Computed values

When In_Mg in tetragonal Mg-Fe-Pd compound MgFePd₆ (P4/mmm) (1 in 4) is calculated with PBEsol, the density of states within about 0.4 eV of the Fermi energy is 0.841 states/eV per atom, the spin polarization near the Fermi level is -12.44 %, the total spin moment per cell is 16.97 μB and the largest atomic spin magnetic moment is 3.270 μB.
We ran HISS on Sn_Al (next to 8 Al and 4 Zr) in tetragonal Zr-Ti-Al compound ZrTi₂Al₅ (I4/mmm) (1 in 25) and found that its density of states within about 0.4 eV of the Fermi energy is 0.337 states/eV per atom.
We ran r2SCAN on Ti substituting for Zr (next to 12 Al, 3 Y and 1 Zr) in YZr3Al8 (P3m1) (11.1% Ti) and found that its density of states within about 0.4 eV of the Fermi energy is 0.400 states/eV per atom.
When Pd_Si (9-fold site) in orthorhombic niobium silicide Nb₅Si₃ (Fmmm) (1 in 12) is calculated with LDA, the density of states within about 0.4 eV of the Fermi energy is 0.437 states/eV per atom.
We ran v2-sregTM on Re_Si in tetragonal Pt₂Si (1 in 8) and found that its density of states within about 0.4 eV of the Fermi energy is 0.354 states/eV per atom, its spin polarization near the Fermi level is 13.59 %, its total spin moment per cell is 1.937 μB and its largest atomic spin magnetic moment is 1.463 μB.
We ran LDA (VWN) on monoclinic yttrium zinc selenide Y₆ZnSe₅ (C2/m) and found that its density of states within about 0.4 eV of the Fermi energy is 0.405 states/eV per atom.
We ran vdW-DF2 on cubic Pd-Ag-Zn-In compound PdAgZnIn (F4̄3m) and found that its density of states within about 0.4 eV of the Fermi energy is 0.301 states/eV per atom.
We ran PBEsol on Ge_Sb in orthorhombic ordered Ga₀.₅Al₁.₅NSb (Cmm2) (1 in 8) and found that its density of states within about 0.4 eV of the Fermi energy is 0.257 states/eV per atom.
When neutral V_Ge (site 1 of 6) in trigonal ordered Sn₀.₃₁₂₅Ge₀.₃₇₅Si₀.₃₁₂₅ (P3m1) (64-atom cell) is calculated with LDA, the density of states within about 0.4 eV of the Fermi energy is 0.162 states/eV per atom.
When orthorhombic V-Mo-Sn compound V₄MoSn (Amm2) is calculated with mBEEF, the density of states within about 0.4 eV of the Fermi energy is 0.875 states/eV per atom.
We ran vdW-DF2 on neutral Cr_Ta in tetragonal Ta-Cr-Pd compound Ta₂CrPd₉ (P4/mmm) (24-atom cell) and found that its density of states within about 0.4 eV of the Fermi energy is 0.559 states/eV per atom, its spin polarization near the Fermi level is 67.27 %, its total spin moment per cell is 10.43 μB and its largest atomic spin magnetic moment is 3.366 μB.
We ran r²SCAN+rVV10 on Bi substituting for Mn in hexagonal MnCoGe (P63/mmc) (1 in 12) and found that its density of states within about 0.4 eV of the Fermi energy is 0.535 states/eV per atom, its spin polarization near the Fermi level is -16.06 %, its total spin moment per cell is 43.76 μB and its largest atomic spin magnetic moment is 4.159 μB.
We ran HSE06 on trigonal magnesium copper zinc phosphide Mg₃Cu₂Zn₂P₄ (P3̄m1) and found that its density of states within about 0.4 eV of the Fermi energy is 0.026 states/eV per atom.
We ran r2SCAN on Pt_Co (4-fold site) in hexagonal iron cobalt phosphide FeCo₆P₄ (P6̄m2) (1 in 18) (remark: not the ground state; doubtful: the cells may be in different spin or electronic states, so their differences needn't come from the stated change) and found that its density of states within about 0.4 eV of the Fermi energy is 0.505 states/eV per atom, its spin polarization near the Fermi level is -28.56 %, its total spin moment per cell is 11.01 μB and its largest atomic spin magnetic moment is 3.030 μB.
When MnB (Cmcm) is calculated with OFR2, the density of states within about 0.4 eV of the Fermi energy is 0.502 states/eV per atom, the spin polarization near the Fermi level is 13.68 % and the largest atomic spin magnetic moment is 1.891 μB.
Experimentally, Ni (Fm-3m) has an ordered moment of 0.6 μB (fcc, for Ni, 0 K, neutron diffraction). We ran r2SCAN on Ni (Fm-3m) and found that its density of states within about 0.4 eV of the Fermi energy is 1.191 states/eV per atom, its spin polarization near the Fermi level is -76.21 % and its largest atomic spin magnetic moment is 0.825 μB.
When neutral V_Al (13-fold site) in tetragonal Co-Al compound CoAl₄ (I4/mmm) (25-atom cell) is calculated with HSE06, the density of states within about 0.4 eV of the Fermi energy is 0.299 states/eV per atom.
We ran HSE06 on Hf substituting for Nb in Nb2PdAl3 (P63/mmc) (1 in 12) and found that its density of states within about 0.4 eV of the Fermi energy is 0.315 states/eV per atom.
When tetragonal Y-Au-Bi compound YAuBi₂ (P4/mmm) is calculated with BEEF-vdW, the density of states within about 0.4 eV of the Fermi energy is 0.484 states/eV per atom.
When Be substituting for Al (site 1 of 2) in D022 NbAl3 (I4/mmm) (6.67% Be) is calculated with HSE06, the density of states within about 0.4 eV of the Fermi energy is 0.194 states/eV per atom.
When monoclinic Pt-Ni-Cu-Al compound Pt₂NiCu₂Al₇ (Cm) is calculated with r2SCAN, the density of states within about 0.4 eV of the Fermi energy is 0.397 states/eV per atom, the polycrystalline shear modulus in the Voigt-Reuss-Hill approximation is 32.47 GPa, the VRH Young's modulus is 89.67 GPa and the Poisson's ratio (Voigt–Reuss–Hill average) is 0.381.
We ran r²SCAN+rVV10 on neutral S_Se (next to 3 W) in trigonal WTaS₂Se₂ (P3m1) (24-atom cell) and found that its density of states within about 0.4 eV of the Fermi energy is 0.341 states/eV per atom.
We ran LDA on trigonal tin platinum selenide SnPt₃Se₈ (P3̄m1) and found that its density of states within about 0.4 eV of the Fermi energy is 0.207 states/eV per atom.
When Ru2Ir9Co (P4/mmm) is calculated with r2SCAN, the density of states within about 0.4 eV of the Fermi energy is 0.875 states/eV per atom and the spin polarization near the Fermi level is -2.58 %.
We ran rVV10 on Pt_Au (site 3 of 3) in trigonal Sc-Ni-Au compound Sc₃NiAu₂ (P3̄m1) (25% Pt) and found that its density of states within about 0.4 eV of the Fermi energy is 0.807 states/eV per atom.
When Pb_Bi in triclinic BiTeSe₄ (P1̄) (1 in 6) is calculated with OFR2, the density of states within about 0.4 eV of the Fermi energy is 0.564 states/eV per atom.
We ran r2SCAN on V substituting for Mo (site 3 of 5) in W3Mo5 (Pmm2) (1 in 20) and found that its density of states within about 0.4 eV of the Fermi energy is 0.505 states/eV per atom.
When Al_Si (next to 6 Sc and 3 Zr) in trigonal scandium zirconium silicide ScZrSi (P31m) (1 in 18) is calculated with r2SCAN, the density of states within about 0.4 eV of the Fermi energy is 0.990 states/eV per atom.
We ran HSE06 on Mg substituting for Zn in Ni3ZnC (Pm-3m) (1 in 8) and found that its density of states within about 0.4 eV of the Fermi energy is 0.435 states/eV per atom.
When neutral La_Ca in rhombohedral calcium lanthanum nitride Ca₂LaN₂ (R3̄m) (35-atom cell) is calculated with rVV10, the density of states within about 0.4 eV of the Fermi energy is 0.255 states/eV per atom.
We ran r²SCAN+SOC on monoclinic Mg-Au-Cu compound MgAu₃Cu (C2/c) and found that its density of states within about 0.4 eV of the Fermi energy is 0.288 states/eV per atom.
We ran HSE03 on Mg5Pt2 (P-1) and found that its density of states within about 0.4 eV of the Fermi energy is 0.328 states/eV per atom.